{"formula": "AlN (0001) face with adsorbed fluorine (F/top-layer Al atomic ratio = 0.75)", "case": "surface Al atom (bonded to F and 3 N; 1.7 Å below the surface's top heavy atom; one of 3 alike)", "xc": "r²SCAN+rVV10", "remark": "the slab has an unscreened polarization field", "internuclear distance of the aluminum-fluorine bond [Å]": 1.67, "minimum Al–N bond length [Å]": 1.91, "longest Al–N bond [Å]": 1.93}
{"formula": "Al2O3 (amorphous, 7.2 surface F per nm²)", "case": "surface Al atom (bonded to F and 4 O, and to F of the adsorbate; 1.7 Å below the adsorbate-free surface's top heavy atom) beside intact adsorbed HF, coverage = 0.90/nm2", "xc": "r²SCAN+rVV10", "remark": "one small patch, and a learned potential made the glass; the surface is metastable, as it has a lower form; at best metastable, as a reacted form is lower; a bond of the surface opens", "internuclear distance of the aluminum-fluorine bond [Å]": 1.81, "minimum Al–O bond length [Å]": 1.83, "longest Al–O bond [Å]": 2.17, "r(Al_surf–F_ads) [Å]": 1.91}